Computed values

AlIn3S4 in Pm-3m / PET-OMat-S (machine-learned potential) / polycrystalline P-wave velocity: 4.214 km/s / polycrystalline transverse sound velocity: 2.062 km/s / Debye temperature from elastic wave velocities: 246.7 K
KBiO2 in C2/c, +2% biaxial strain parallel to (010) / B1WC / calculated band gap Eg: 2.76 eV
Nb4Se3S5 in Cm / r2SCAN+D3(BJ) (remark: without LO-TO splitting) / highest-frequency Γ mode without LO–TO splitting: 379 cm^-1
Cd3FeCu2O6 in C2/m / hybrid DFT (HSE06) / calculated band gap Eg: 0.00 eV